Simulation summary

Q: What does ωB97X-D3(BJ) give for the transition state of the gas-phase abstraction RhCl3 + CH3 → RhCl2 + CH3Cl (doublet path, step 1 of 2)?
A: The magnitude of ν_imag is 447 cm-1, the length of the additional Rh-C bond between the two reactants is 2.36 Å, the Mayer bond index of the additional Rh–C bond joining the two reactants is 0.43, the sum of Hirshfeld charges on the atoms of the first reactant is -0.19 e and the Nα − Nβ on the first reactant fragment is 1.02.

Task: estimate the ωB97X-D3(BJ) result for the transition state of the gas-phase reaction Si(CH3)3(NHSi(CH3)3) + cyclo[OSiH2OSiH2OSiH2OSiH2] → Si(CH3)3(NHSiH2OSiH2OSiH2OSiH2OSi(CH3)3) (singlet path; second reactant: a molecular model of a siloxane ring of four Si; surface modeled: silica).
Answer: magnitude of ν_imag 112 cm-1 and sum of Hirshfeld charges on the atoms of the first reactant 0.17 e

Task: estimate the ωB97X-D3(BJ) result for the first-order saddle point along the gas-phase abstraction path from WF6 + SiH3 to WF5 + SiH3F (doublet path).
Answer: magnitude of ν_imag 185 cm-1, length of the additional W-Si bond between the two reactants 3.41 Å, Mayer bond index of the additional W–Si bond joining the two reactants 0.19, sum of Hirshfeld charges on the atoms of the first reactant -0.06 e and Nα − Nβ on the first reactant fragment 0.25

Q: What does ωB97X-D3(BJ) give for the transition-state structure for vapor-phase formation of SiCl2(CH2CH2CH3)(NHSiH2NHSiH2Cl) from SiCl3(CH2CH2CH3) and cyclo-(NHSiH2NHSiH2) (singlet path; second reactant: a molecular model of a silazane ring of two Si; surface modeled: silicon nitride)?
A: The magnitude of ν_imag is 53 cm-1 and the sum of Hirshfeld charges on the atoms of the first reactant is -0.18 e.

Q: What does ωB97X-D3(BJ) give for the transition state of the gas-phase reaction HfCpCl3 + HOSiH2OSiH2OH → Hf(OSiH2OSiH2OH)CpCl2 + HCl (singlet path; path: proton relay through the neighboring OH; second reactant: a molecular model of a pair of neighbouring silanols; surface modeled: silica)?
A: The magnitude of ν_imag is 342 cm-1 and the sum of Hirshfeld charges on the atoms of the first reactant is 0.00 e.

Q: What does ωB97X-D3(BJ) give for the gas-phase silyl-transfer TS leading from the reactants MoO2Cl2 and SiH2Cl2 to the products MoO2(SiHCl2)Cl and HCl (singlet path)?
A: The magnitude of ν_imag is 508 cm-1, the length of the additional Mo-H bond between the two reactants is 2.02 Å, the Mayer bond index of the additional Mo–H bond joining the two reactants is 0.18 and the sum of Hirshfeld charges on the atoms of the first reactant is -0.06 e.

Q: What does ωB97X-D3(BJ) give for the transition state for gas-phase ligand exchange between PtCl2(CO)2 and AlI3 to give PtClI(CO)2 and AlClI2 (singlet path)?
A: The magnitude of ν_imag is 69 cm-1 and the sum of Hirshfeld charges on the atoms of the first reactant is 0.23 e.

Task: estimate the ωB97X-D3(BJ) result for the transition state of the gas-phase ligand exchange TiBr4 + SiH(CH3)3 → TiHBr3 + SiBr(CH3)3 (singlet path).
Answer: magnitude of ν_imag 148 cm-1, length of the additional Ti-Si bond between the two reactants 3.09 Å, Mayer bond index of the additional Ti–Si bond joining the two reactants 0.23 and sum of Hirshfeld charges on the atoms of the first reactant -0.14 e